Simulation summary

According to Meep, on r2SCAN, HfTa7Ge8As7Se in P4mm has an extinction ratio of the wire grid at 365 nm of 56.8 dB and a 365 nm transmittance as a wire-grid polarizer of 59 %.
According to r2SCAN+rVV10, Ca3Bi2Te6 (calcium bismuth telluride) in P2/m has an E_form of -1.16 eV atom⁻¹.
At the r2SCAN+rVV10 level, BiSb3Te6 in C2/m shows a r2SCAN phonon thermal conductivity in the a direction at 300 K from Boltzmann transport theory of 1.56 W/(m·K), a BTE-calculated b-direction phonon thermal conductivity κ_ph at 300 K in r2SCAN of 1.53 W/(m·K), a c-axis lattice thermal conductivity at 300 K from the Boltzmann transport equation with r2SCAN of 0.54 W/(m·K), a mean free path above which phonons carry half of the heat at 300 K (Boltzmann transport, r²SCAN) of 28.2 nm, an isotropic average of the lattice thermal conductivity tensor at 300 K without isotopic disorder (phonon Boltzmann equation, r2SCAN meta-GGA) of 1.19 W/(m·K) and a four-phonon scattering fraction for heat-carrying modes at 300 K from the Boltzmann transport equation with r2SCAN of 7.0 %. In experiments on Bi0.5Sb1.5Te3 (alloy, R-3m), the thermal conductivity is 1.4 W/(m K) (polycrystal, in the basal plane, 298 K, p-type, nominal composition, melt-grown, along freezing direction, approximate) and the thermal conductivity is 0.9 W/(m K) (along c, 298 K).
According to r2SCAN+rVV10, Ga2SnSe3 (gallium tin selenide) in P-3m1 (treated as non-magnetic) has a crystal density of 5.26 g/cm³ and a cohesive energy E_c of 3.51 eV atom⁻¹.
At the r²SCAN level, Ti2NbWC4 (titanium niobium tungsten carbide) in P2/m shows a modulus of rigidity (G) of 215 GPa and a Young's modulus of 522 GPa.
According to r²SCAN, PdV2S6 (palladium vanadium sulfide) in C2/m (spin-orbit: if heavy) has a logarithmic average phonon frequency ω_log in r2SCAN, including any spin-orbit correction of 19.0 meV and a r2SCAN λ⟨ω²⟩ with spin-orbit correction where applied of 121 meV².
According to Boltzmann equation in r2SCAN, Ag2NiGa2Te5 in C2 (temperature: 300) has a mean relative phonon linewidth at 300 K (r2SCAN) of 2.4 % and an off-diagonal share of the lattice thermal conductivity at 300 K from r2SCAN Boltzmann transport of 6.53 %.
At the Boltzmann equation in r2SCAN+U level, CdMnIn4O8 (cadmium manganese indium oxide) in F-43m (temperature: 300, grain: 50) (remark: without scattering by spins) shows a κ_l,avg (300 K, phonon BTE, r2SCAN+U) of 13.51 W/(m·K), a lattice thermal conductivity along the least conductive direction at 300 K (BTE, r2SCAN+U) of 13.51 W/(m·K), a lattice thermal conductivity anisotropy κ_max/κ_min at 300 K (r2SCAN+U, BTE) of 1.00 and an average κ_lat (r2SCAN+U, 300 K, grain size 50 nm) of 4.6 W/(m·K).
At the HSE level, MgZn2As2 (magnesium zinc arsenide) in P-3m1 shows a computed minimum direct energy gap of 1.56 eV.
According to r2SCAN+rVV10, Rb2AgI in P4/mmm has a mean atomic volume of 47.5 Å3/atom.
At the r2SCAN+U level, Cu2TiTa3O11 (copper titanium tantalum oxide) in Cc shows a computed band gap of 0.30 eV.
At the r²SCAN level, the (210) surface of ZnAl2SnN4 in Pc (remark: may be polar) shows a specific surface energy of 2.04 J m-2.
At the r2SCAN+rVV10 level, the (010) surface of PbZrS3 in Pnma shows a specific surface energy of 0.61 J m-2.
At the r²SCAN level, Ti2NbO5N in P21/c shows a mean atomic volume of 10.1 Å3/atom.
At the r²SCAN level, AgAlSe2 (silver aluminum selenide) in P212121 shows a bulk modulus B_0 of 54 GPa.
According to HSE, PdSnS (palladium tin sulfide) in Pca21 has a computed band gap of 0.31 eV.